DFT results

According to LC-ωPBE-D3(BJ)/SMD//B3LYP-D4, the oxidation of the Si–Si bond in the silicon cluster model SiF3-Si(SiH3)3 by HO2⁻ in aqueous solution (microsolvated by 3 additional H2O, c(etchant) = 1 mol/L, oxidation in multiple steps) (remark: this method missed its lab check; no saddle was found, so a constrained structure stands in for it) has a G_rel of the 1st TS (forming Si–O bond, 25 °C, zero at separated reactants) of 24.6 kJ mol⁻¹.

According to rev-vdW-DF2, the band of the Si-Cl stretch of Cl bonded to Si (one mode per cell) at the reacting site after the step SiH2Cl2(g) → SiH2Cl* + Cl* (at neighbouring atoms of two dimers in one row (bare Ge and bare Ge)) on otherwise H-covered Si(001)-2×1 (2.4 nm² cell) (remark: the product may have lower forms) has a band position (harmonic approximation) of 526 cm^-1.

According to r²SCAN ΔSCF, a v_C center in 4H-CSi (4H polytype, charge 0, on the C site with 4 Si at 1.89 Å, atom: Si with 3 C at 1.87 to 2.01 Å, 1.8 Å from the defect) (remark: such values missed their lab check; the frozen core may make Si's shifts 10 to 20% too large) has a ΔEB(Si 2p) relative to the same site in the perfect lattice of -0.37 eV, a Si 2p binding energy minus its site-averaged value in the defect-free lattice of -0.36 eV, a Si 2p BE shift due to initial-state effects, relative to the same lattice site in the pristine bulk of 0.18 eV and a final-state term of the Si 2p CLS (referenced to the equivalent site in the defect-free bulk) of -0.55 eV.

According to PBEsol ΔSCF on r²SCAN+rVV10 geometries, a Hf atom (in HfI3; bonded to 3 I, and to 3 F of the surface) of reacted HfI4 (split into HfI3 (on F) and I (on Hf)) on fluorinated monoclinic HfO2(-111) surface (18.3 F/nm²) (adsorption density 0.76 nm⁻²) (remark: its lab check passed, but had no case like this; the surface is metastable, as it has a lower form; other products may be lower; less sure for a transition metal in a compound) has a ΔBE(Hf 4f7/2) vs. the substrate peak of -0.62 eV.

At the r2SCAN meta-GGA level, F-43m SiGe with [Tl_Ge] = 1.5×10²¹ cm⁻³ (6.25% of Ge sites) (ordered alloy, periodically repeated neutral dopants, lattice constants fixed at the undoped r2SCAN values, no SOC) (remark: not checked against measurements) shows a VBM position above EF of 0.404 eV and an EC − EF of 0.983 eV.

According to r2SCAN meta-GGA, substitutional Cu on Al sites at the Σ3 (111)[1-10] STGB in CsCl-structured RuAl (3.24 solutes per nm² of boundary) has a nearest-neighbor Cu-Ru distance (shortest) of 2.64 Å, a nearest-neighbor Cu-Al distance (shortest) of 3.08 Å, a Bader-analysis charge state of the copper solute (negative = electrons gained) of 0.09 e and an extra boundary-normal displacement of the grains compared with the clean boundary (positive = expansion) of -0.02 Å.

According to harmonic transition-state theory on optB88-vdW//rev-vdW-DF2, Ta(NH3)F2* dissociation to Ta(NH2)F2* + H* over ε-TaN(10-11) with N termination (remark: the same calculation in rev-vdW-DF2 missed its lab check on barriers) has a log10 of the forward rate constant in s⁻¹ at 200 °C of 6.2, a log10 of the forward rate constant in s⁻¹ at 300 °C of 7.3, a log10 of the forward rate constant in s⁻¹ at 400 °C of 8.1 and a log10 of the backward rate constant in site⁻¹ s⁻¹ at 300 °C and unit coverages of -5.6.

According to rev-vdW-DF2, subsurface interstitial O under the Ni-terminated δ-Ni2Si(100) surface (axes b < a < c, the most weakly bound atom of an adsorbed layer of 5.7 O atoms/nm² (3 per cell), with the others left on the surface, most stable site 2.15 to 4.3 Å deep) has a maximum displacement d_max of any host atom in response to all O in the supercell of 0.54 Å and a substrate distortion energy E_dist per cell from all oxygen atoms combined of 2.23 eV.